Computed values

Crystal & Space group & System & Method & Remark & Result \\
\hline
bare Ir(111) & - & band of the symmetric Ir-Si stretch of SiH bonded to three Ir (mixed with the bend of IrH bonded to 9 Ir and Si; 2 modes per cell) at the reacting site after the step SiH2Cl* → SiH2* + Cl* (earlier: SiH2Cl2 dissociates at its bond to Cl), 1.0 nm² cell & r2SCAN+rVV10 & not checked against measurements; one H had left the Si atom beforehand, which the equation doesn't show; the product may have lower forms & IR intensity per cell with the field normal to the surface 4.1 km/mol \\
amorphous multicomponent oxide with In, Ga and Zn cations in a mole ratio of 2:1:2 & - & O atom (bonded to 1 In, 1 Ga and 2 Zn; 2.79 Å from the defect) at interstitial H (charge -1; as H on metal; nearest metals In at 1.8 Å, In at 2.0 Å, Zn at 2.4 Å, Zn at 2.7 Å and In at 3.2 Å) & r2SCAN & such values missed their lab check; a learned potential made the glass; usually not the lowest form at this charge & ¹⁷O C_Q -1.93 MHz; electric field gradient asymmetry parameter 0.51 \\
4H-silicon carbide & - & complex formed by a substitutional F impurity at the C site and a substitutional vanadium impurity at the Si site, 4H polytype, charge +1, spin 3/2, on the hexagonal site of C and the quasi-cubic site of Si, about C1 symmetry, nucleus: F with 2 Si at 1.91 Å and 1 V at 2.05 Å, part of the defect, 2.05 Å from the atom with the most spin & HSE06 & this charge is never the stable one; a state with opposed spins is lower; the ground state is unsure & Voronoi spin population of the atom 0.144 electrons; local s-channel spin population (PAW-sphere projection) 0.009 electrons; N_p↑ − N_p↓ in the atom's PAW sphere 0.029 electrons \\
R3m-structured InGaZnO₄ with 7.7×10²⁰ Sc atoms per cubic centimeter in place of 6.25% of its Zn atoms & - & crystalline, Ga and Zn in distinct layers, ordered neutral dopants, lattice constants fixed at pristine r2SCAN values, SOC neglected & TASK on r2SCAN geometries & not checked against measurements & ΔE_V on doping (host-core aligned) -0.074 eV; unfolded spectral weight of the valence band maximum 86 %; fraction of the valence band edge state on scandium 0.3 %; E_C(doped) − E_C(undoped) with the host cores aligned -0.020 eV; spectral weight P_Km(k) of the conduction band edge state 99 %; Sc character of the CBM 0.3 % \\
Mo₃Si (trimolybdenum silicide) & Pm-3n, cubic & structure type Cr₃Si, shear plane (001), shear direction [010], other σ_ij = 0 & RPBE & not checked against measurements; in r2SCAN an instability sets in before the peak & engineering shear strain at peak shear stress 35 % \\
amorphous multicomponent oxide with In, Ga and Zn cations in a mole ratio of 1:4:1 & - & In atom (bonded to 5 O at 2.08 to 2.20 Å), non-defective cell, melt-quench realization 6 & r2SCAN & such values missed their lab check, which had only other elements; a learned potential made the glass; the sign means little, as η is near 1 & C_Q (e²qQ/h) of ¹¹⁵In -144 MHz; electric field gradient asymmetry parameter 0.98 \\
SrTiO₃-based perovskite alloy with 1 Nd on the Sr sublattice and 1 Al on the Ti sublattice per 8 formula units & - & space group P1, single quasi-random configuration, relaxed stress-free cell, referred to pseudocubic axes a ≤ b ≤ c & r2SCAN+rVV10 & not checked against measurements; the cell is polar, so this may be a frozen ferroelectric's response; omits the quantum motion that keeps real SrTiO3 non-polar; includes local shifts around the defects & polarization estimated from nominal ionic charges 4.5 μC/cm2 \\
beta-gallium(III) oxide & C2/m, monoclinic & complex formed by a substitutional Mg impurity at the Ga site and a substitutional Mg impurity at the Ga site, charge +1, spin 3/2, on the Ga site with 6 O at a mean 2.00 Å and the Ga site with 6 O at a mean 2.00 Å, about C1 symmetry, nucleus: Ga with 4 O at 1.81 to 1.91 Å, 3.63 Å from the atom with the most spin & HSE06 & - & C_Q(⁶⁹Ga) 31.9 MHz; asymmetry parameter η 0.22; Voronoi spin population of the atom -0.005 electrons; local s-channel spin population (PAW-sphere projection) -0.005 electrons; N_p↑ − N_p↓ in the atom's PAW sphere -0.010 electrons; N_d↑ − N_d↓ in the atom's PAW sphere 0.006 electrons \\